DFT results

We ran DFT-r2SCAN on a Zr₂PtGa₂(100) slab (P4/mbm, no. 127) (13.0 Å thick film) and found that its density of states within about 0.2 eV of the Fermi level is 0.606 states/eV per atom.
We ran DFT-PBEsol on an In₄HgTe₃(110) slab (P2/c, no. 13) (11.1 Å thick film) and found that its density of states within about 0.2 eV of the Fermi level is 0.302 states/eV per atom.
When a Ni₅Ga₂Sb(100) slab (I4/mmm, no. 139) (3.7 Å thick film) is calculated with DFT (LDA) (remark: doubtful: the average over energy may be far from the value at the Fermi level itself, and can even change the other way), the density of states within about 0.2 eV of the Fermi level is 0.604 states/eV per atom.
We ran DFT-r2SCAN on TiHfNbC₃ (I4mm, no. 107) and found that its density of states within about 0.2 eV of the Fermi level is 0.238 states/eV per atom.
We ran DFT-PBEsol on a TiPt₂(010) slab (Immm, no. 71) (7.5 Å thick film) and found that its density of states within about 0.2 eV of the Fermi level is 1.114 states/eV per atom.
We ran rMS-RPBEl on a (0001) surface slab of Mg₄PdAu₂ (approximately 15 Å thick, indexed in the ordered unit cell, with Cd on the outermost Mg sites) and found that its density of states within about 0.2 eV of the Fermi level is 0.314 states/eV per atom.
When a Li₃In₂(101̄1) slab (R3̄m, no. 166) (11.7 Å thick film) is calculated with AM05, the density of states within about 0.2 eV of the Fermi level is 0.317 states/eV per atom.
We ran DFT-PBEsol on a RuCo₂Ni(112̄0) slab (P6̄m2, no. 187) (5.1 Å thick film) and found that its density of states within about 0.2 eV of the Fermi level is 1.548 states/eV per atom, its spin polarisation near the Fermi level is -43.93 % and its largest spin moment on one atom is 1.816 μB.